Relaxed structures from a DFT study of Sb on Mg's site in Mg3CdTe4 (P-43m)

They can include metastable forms and reference structures, such as a clean host or a free molecule. Learned potentials proposed many of the starting structures, and made any amorphous part.

A periodic cell (Cd6Mg17SbTe24, charge +2, net moment 1 μB), relaxed in DD-RSH-CAM with forces of up to 0.10 eV/Å left:
48
Lattice="6.4584 -6.4584 6.4584 6.4584 -6.4584 -6.4584 6.4584 12.9167 0" pbc="T T T"
Te 8.116 -4.876 -4.876
Te 11.309 -1.647 -4.818
Te 8.091 1.659 -4.797
Te 11.292 4.79 -4.8
Mg 9.758 0.047 -3.311
Mg 9.627 6.402 -3.311
Mg 9.734 -6.508 -3.155
Sb 6.452 -3.224 -3.236
Mg 12.926 3.172 -3.237
Te 11.3 -4.815 -1.658
Te 8.119 -1.594 -1.6
Te 14.579 -1.646 -1.637
Te 11.287 1.611 -1.633
Te 4.809 1.66 -1.641
Te 8.099 4.829 -1.641
Te 14.562 4.789 -1.646
Te 11.257 8.047 -1.597
Cd 13.041 -6.375 -0.078
Mg 9.754 -3.296 0.04
Mg 16.15 -3.236 -0.001
Cd 12.939 -0.024 -0.022
Mg 16.097 3.135 -0.038
Mg 9.689 3.221 -0.038
Mg 3.277 3.32 -0.036
Cd 6.454 6.466 -0.029
Mg 9.619 9.747 0.04
Cd 6.385 0.087 0.06
Cd 12.993 6.357 0.062
Te 11.245 -8.024 1.57
Te 8.089 -4.82 1.624
Te 4.81 -1.631 1.626
Te 11.273 -1.628 1.613
Te 8.118 1.631 1.615
Te 14.532 1.641 1.645
Te 11.256 4.816 1.616
Te 8.107 8.074 1.614
Mg 6.45 -3.224 3.221
Mg 12.906 -3.189 3.223
Mg 9.702 0.005 3.212
Mg 6.511 3.235 3.215
Mg 12.866 3.216 3.218
Mg 9.68 6.446 3.217
Mg 9.625 -6.398 3.298
Te 4.822 -4.82 4.796
Te 8.099 -1.644 4.79
Te 11.263 1.631 4.822
Te 14.537 4.813 4.799
Cd 12.805 6.373 6.387

A periodic cell (Cd6Mg17SbTe24, charge +1), relaxed in DD-RSH-CAM:
48
Lattice="6.4584 -6.4584 6.4584 6.4584 -6.4584 -6.4584 6.4584 12.9167 0" pbc="T T T"
Te 8.184 -4.937 -4.955
Te 11.279 -1.641 -4.83
Te 8.086 1.646 -4.826
Te 11.273 4.807 -4.82
Mg 9.724 0.038 -3.283
Mg 9.63 6.408 -3.274
Mg 9.72 -6.5 -3.2
Sb 6.441 -3.25 -3.239
Mg 12.889 3.205 -3.232
Te 11.265 -4.799 -1.666
Te 4.82 1.639 -1.665
Te 14.545 4.798 -1.663
Te 8.162 -1.551 -1.553
Te 14.556 -1.644 -1.639
Te 11.264 1.634 -1.629
Te 8.088 4.802 -1.633
Te 11.175 7.973 -1.518
Cd 12.973 -6.402 -0.083
Mg 3.267 3.274 -0.052
Mg 9.721 -3.266 0.044
Mg 16.139 -3.231 -0.006
Cd 12.913 -0.014 -0.02
Mg 9.679 3.222 -0.001
Mg 16.103 3.174 -0.042
Cd 6.445 6.456 -0.028
Mg 9.621 9.704 0.047
Cd 6.407 0.068 0.056
Cd 12.952 6.362 0.055
Te 11.192 -7.986 1.513
Te 8.075 -4.824 1.631
Te 4.815 -1.653 1.628
Te 11.276 -1.633 1.638
Te 14.539 1.629 1.629
Te 8.065 8.078 1.644
Te 8.098 1.649 1.654
Te 11.253 4.795 1.659
Mg 6.441 -3.24 3.218
Mg 12.918 -3.219 3.219
Mg 9.685 -0.003 3.22
Mg 12.886 3.188 3.218
Mg 6.461 3.251 3.224
Mg 9.661 6.452 3.222
Mg 9.639 -6.429 3.257
Te 8.088 -1.653 4.787
Te 11.255 1.628 4.819
Te 14.55 4.779 4.784
Te 11.268 8.088 4.797
Cd 12.858 6.381 6.378

A periodic cell (Cd6Mg17SbTe24, net moment 1 μB), relaxed in DD-RSH-CAM with forces of up to 0.16 eV/Å left:
48
Lattice="6.4584 -6.4584 6.4584 6.4584 -6.4584 -6.4584 6.4584 12.9167 0" pbc="T T T"
Te 8.287 -4.945 -4.982
Te 11.285 -1.584 -4.8
Te 8.151 1.669 -4.798
Te 11.306 4.855 -4.817
Sb 5.955 -3.697 -3.699
Mg 9.744 -6.476 -3.165
Mg 9.625 -0.053 -3.157
Mg 12.859 3.213 -3.206
Mg 9.676 6.435 -3.203
Te 7.98 -1.75 -1.748
Te 14.528 4.813 -1.657
Te 8.144 11.218 -1.689
Te 11.276 -4.743 -1.647
Te 14.565 -1.644 -1.634
Te 4.876 1.647 -1.624
Te 11.249 1.617 -1.613
Te 8.073 4.791 -1.635
Te 11.136 7.927 -1.376
Cd 13.02 -6.316 -0.078
Mg 9.628 -3.15 -0.047
Mg 16.179 -3.203 0.009
Cd 6.541 -0.057 -0.049
Cd 12.927 -0.005 -0.004
Mg 9.681 3.228 0.014
Mg 16.133 3.228 -0.026
Mg 3.321 3.306 -0.04
Cd 6.49 6.465 0.009
Cd 6.546 -6.531 0.123
Mg 3.195 -3.18 0.11
Te 11.159 -7.86 1.444
Te 11.271 -1.631 1.621
Te 8.091 1.631 1.636
Te 14.586 1.624 1.634
Te 8.115 -4.774 1.663
Te 4.856 -1.611 1.663
Te 11.278 4.782 1.689
Te 8.076 8.103 1.697
Mg 6.456 -3.218 3.244
Mg 12.907 -3.227 3.199
Mg 9.704 0.015 3.216
Mg 12.924 3.169 3.229
Mg 6.465 3.255 3.197
Mg 9.682 -6.384 3.284
Mg 9.7 6.462 3.251
Te 4.847 -4.825 4.84
Te 8.114 -1.619 4.815
Te 11.287 1.627 4.843
Cd 12.961 6.392 6.389

A periodic cell (Cd6Mg17SbTe24, charge -1), relaxed in DD-RSH-CAM:
48
Lattice="6.4584 -6.4584 6.4584 6.4584 -6.4584 -6.4584 6.4584 12.9167 0" pbc="T T T"
Te 8.27 -4.99 -5.021
Te 11.265 4.816 -4.787
Sb 7.186 -2.58 -3.661
Mg 9.358 -0.346 -3.477
Mg 9.63 -6.519 -3.161
Mg 12.923 -3.162 -3.203
Mg 6.527 3.214 -3.198
Mg 12.848 3.179 -3.177
Mg 9.718 6.494 -3.149
Te 11.142 1.515 -1.781
Te 4.834 -4.789 -1.666
Te 11.194 -4.735 -1.7
Te 4.847 1.629 -1.659
Te 14.547 -1.61 -1.59
Te 8.14 4.792 -1.612
Te 14.478 4.784 -1.593
Te 8.113 11.2 -1.624
Te 8.314 -1.398 -1.148
Cd 12.888 -6.354 -0.12
Cd 12.807 0.045 -0.053
Mg 16.169 -3.212 0
Mg 9.716 3.129 -0.033
Mg 16.105 3.182 -0.003
Mg 3.263 3.272 -0.023
Cd 6.527 6.485 -0.026
Cd 12.768 6.47 -0.024
Mg 9.721 9.573 -0.002
Mg 9.72 -3.317 0.188
Cd 6.315 0.07 0.183
Te 11.203 -7.96 1.463
Te 14.528 -4.791 1.565
Te 14.533 1.58 1.627
Te 4.903 4.819 1.571
Te 8.048 -4.921 1.694
Te 4.759 -1.699 1.719
Te 11.34 -1.651 1.714
Te 8.089 1.679 1.717
Te 11.249 4.749 1.655
Te 8.081 8.099 1.689
Mg 6.47 -3.26 3.245
Mg 9.693 -0.011 3.23
Mg 12.937 3.198 3.212
Mg 9.672 6.421 3.22
Mg 9.687 -6.502 3.276
Te 8.084 -1.626 4.808
Te 11.29 1.634 4.824
Te 11.264 8.064 4.82
Cd 12.875 6.373 6.42

A periodic cell (Cd6Mg17SbTe24, charge -2, net moment 1 μB), relaxed in DD-RSH-CAM:
48
Lattice="6.4584 -6.4584 6.4584 6.4584 -6.4584 -6.4584 6.4584 12.9167 0" pbc="T T T"
Te 11.257 4.818 -4.874
Te 7.959 -4.784 -4.784
Te 11.235 -1.67 -4.837
Mg 9.61 -6.402 -3.344
Mg 12.904 3.249 -3.274
Mg 9.54 -0.16 -3.235
Mg 9.733 6.473 -3.196
Mg 6.593 3.157 -3.102
Sb 6.944 -1.841 -2.896
Te 4.886 -4.771 -1.762
Te 11.277 -4.833 -1.713
Te 4.732 1.69 -1.658
Te 11.266 1.66 -1.721
Te 14.541 4.826 -1.709
Te 14.53 -1.614 -1.617
Te 8.183 4.802 -1.564
Te 8.138 11.206 -1.641
Te 8.902 -1.169 -0.757
Cd 6.05 -0.563 -0.519
Cd 12.868 -6.497 -0.071
Mg 16.086 3.161 -0.1
Cd 12.813 6.46 -0.118
Mg 9.719 9.518 -0.051
Mg 16.129 -3.247 -0.023
Cd 0.087 -0.016 -0.005
Cd 12.808 0.005 -0.02
Cd 6.405 6.405 -0.034
Mg 9.675 3.102 0.078
Mg 3.119 3.165 0.062
Mg 9.921 -3.452 0.252
Te 11.13 -8.071 1.455
Te 8.027 -4.908 1.644
Te 14.539 -4.853 1.592
Te 7.95 1.605 1.601
Te 14.54 1.592 1.613
Te 11.295 4.776 1.628
Te 8.049 8.039 1.621
Te 4.732 -1.733 1.65
Te 11.444 -1.678 1.827
Mg 9.612 0.02 3.121
Mg 9.693 -6.501 3.193
Mg 6.459 -3.244 3.214
Mg 12.939 3.204 3.219
Mg 6.485 3.252 3.208
Mg 9.675 6.41 3.19
Te 8.106 -1.652 4.788
Te 11.252 1.613 4.782
Te 11.282 8.029 4.775

A periodic cell (Cd6Mg17SbTe24, charge -3), relaxed in DD-RSH-CAM with forces of up to 0.11 eV/Å left:
48
Lattice="6.4584 -6.4584 6.4584 6.4584 -6.4584 -6.4584 6.4584 12.9167 0" pbc="T T T"
Te 11.259 4.822 -4.929
Te 7.931 -4.79 -4.786
Te 11.144 -1.581 -4.797
Mg 9.595 -6.434 -3.38
Mg 12.84 -3.177 -3.273
Mg 12.857 3.235 -3.285
Mg 9.697 6.428 -3.218
Mg 9.331 -0.124 -3.148
Mg 6.64 3.064 -3.045
Sb 7.175 -1.824 -2.61
Te 4.845 -4.84 -1.775
Te 11.262 -4.881 -1.727
Te 14.488 -1.58 -1.691
Te 11.202 1.669 -1.716
Te 4.61 1.786 -1.665
Te 14.542 4.783 -1.722
Te 8.147 11.158 -1.669
Te 8.158 4.8 -1.532
Te 9.101 -1.258 -0.512
Cd 6.15 -0.338 -0.52
Mg 9.703 -9.702 -0.068
Mg 16.127 -3.198 -0.125
Cd 0.134 -0.013 -0.055
Cd 6.327 6.408 -0.051
Cd 12.822 6.438 -0.142
Mg 9.754 9.517 -0.062
Cd 12.87 -6.49 -0.036
Cd 12.762 -0.011 -0.036
Mg 9.662 3.129 0.102
Mg 3.048 3.241 0.091
Mg 10.04 -3.555 0.371
Te 11.267 -8.141 1.543
Te 14.565 -4.764 1.501
Te 4.768 -1.7 1.597
Te 7.867 1.646 1.559
Te 14.553 1.583 1.56
Te 11.301 4.774 1.648
Te 8.015 8.056 1.582
Te 8.044 -4.995 1.665
Te 11.575 -1.69 1.921
Mg 9.555 -0.051 2.964
Mg 9.755 -6.562 3.198
Mg 6.471 -3.246 3.156
Mg 12.948 3.155 3.199
Mg 9.659 6.449 3.156
Te 8.069 -1.621 4.746
Te 11.195 1.582 4.695
Te 11.288 8.041 4.748

A periodic cell (Cd6Mg17SbTe24, charge -1, net moment 2 μB), relaxed in DD-RSH-CAM with forces of up to 0.10 eV/Å left:
48
Lattice="6.4584 -6.4584 6.4584 6.4584 -6.4584 -6.4584 6.4584 12.9167 0" pbc="T T T"
Te 8.128 -5.118 -5.146
Te 11.236 -1.658 -4.859
Te 8.038 1.548 -4.84
Te 11.209 4.766 -4.847
Mg 9.594 -6.467 -3.258
Mg 12.932 3.234 -3.286
Mg 12.839 -3.161 -3.158
Sb 7.625 -2.872 -3.204
Mg 9.653 -0.046 -3.224
Mg 6.552 3.202 -3.182
Mg 9.781 6.529 -3.197
Te 4.959 -4.709 -1.766
Te 11.175 -4.793 -1.654
Te 4.791 1.65 -1.695
Te 11.308 1.652 -1.683
Te 14.495 4.818 -1.651
Te 14.527 -1.63 -1.6
Te 8.165 4.833 -1.636
Te 8.383 -1.137 -1.017
Cd 12.819 6.505 -0.069
Mg 9.754 9.609 -0.093
Cd 12.74 -6.511 0.005
Mg 16.082 -3.302 0.005
Cd 12.865 0.003 0.019
Mg 3.161 3.199 -0.048
Mg 9.696 3.191 -0.003
Mg 16.107 3.25 -0.015
Cd 6.448 6.422 -0.034
Mg 9.711 -3.251 0.139
Cd 6.222 0.194 0.226
Te 11.246 -8.188 1.631
Te 14.561 1.594 1.619
Te 11.271 4.802 1.624
Te 8.089 8.084 1.573
Te 8.059 -4.871 1.654
Te 4.757 -1.696 1.687
Te 11.347 -1.659 1.748
Te 8.061 1.753 1.753
Mg 9.697 -6.541 3.165
Mg 6.448 -3.267 3.234
Mg 9.639 -0.021 3.226
Mg 12.902 3.165 3.173
Mg 9.627 6.42 3.178
Te 14.559 4.71 4.739
Te 8.027 -1.62 4.82
Te 11.251 1.613 4.808
Te 11.19 8.071 4.763
Cd 12.771 6.276 6.264

A periodic cell (Cd6Mg17SbTe24, atomic moments summing to 0.4 μB), relaxed in r2SCAN+rVV10:
48
Lattice="6.4584 -6.4584 6.4584 6.4584 -6.4584 -6.4584 6.4584 12.9167 0" pbc="T T T"
Te 8.226 -5.101 -5.041
Te 11.251 -1.62 -4.827
Te 8.065 1.601 -4.818
Te 11.224 4.788 -4.797
Sb 6.984 -2.737 -3.728
Mg 12.926 3.225 -3.257
Mg 9.696 -6.539 -3.167
Mg 12.912 -3.166 -3.232
Mg 9.691 0.017 -3.201
Mg 6.517 3.248 -3.207
Mg 9.752 6.511 -3.156
Te 11.236 -4.76 -1.69
Te 4.953 -4.709 -1.745
Te 4.853 1.649 -1.652
Te 14.545 -1.622 -1.614
Te 11.3 1.66 -1.634
Te 8.123 4.849 -1.609
Te 14.493 4.813 -1.615
Te 8.097 11.202 -1.648
Te 8.244 -1.445 -1.335
Cd 12.873 -6.391 -0.072
Mg 16.112 -3.255 0.009
Cd 12.883 -0.006 0.006
Mg 16.048 3.143 -0.044
Mg 3.236 3.229 -0.02
Mg 9.694 3.229 0.012
Cd 6.445 6.462 -0.003
Cd 12.834 6.512 -0.042
Mg 9.746 9.609 -0.046
Mg 9.728 -3.284 0.117
Cd 6.362 0.084 0.135
Te 11.058 -7.946 1.451
Te 11.285 4.829 1.633
Te 8.102 8.084 1.617
Te 8.057 -4.854 1.662
Te 4.804 -1.685 1.662
Te 11.305 -1.638 1.694
Te 14.542 1.576 1.657
Te 8.098 1.677 1.688
Mg 6.464 -3.239 3.243
Mg 12.91 3.203 3.196
Mg 9.672 6.443 3.217
Mg 9.63 -6.434 3.303
Mg 9.677 -0.003 3.252
Te 8.068 -1.63 4.842
Te 11.27 1.643 4.827
Te 11.268 8.073 4.815
Cd 12.805 6.302 6.371
